| compound | system | theory | remark | result |
|---|---|---|---|---|
| gas-phase dissociation BCl(NMe3)⁺ → B(NMe3)⁺ + Cl | - | ωB97M-V//ωB97X-D3(BJ) | not checked against measurements | dissociation energy at 0 K 3.94 eV |
| t-zirconia | Ag in an interstitial position | HSE | a lower state may be missing; less sure for a partly filled d or f shell; the host's gap may be too narrow; this method missed its lab check | transition level above valence band (+4/+3) 0.81 eV; transition level below conduction band (+4/+3) 4.92 eV; transition level above valence band (+3/+1) 1.41 eV; transition level below conduction band (+3/+1) 4.32 eV; transition level above valence band (+1/-1) 5.10 eV; transition level below conduction band (+1/-1) 0.64 eV |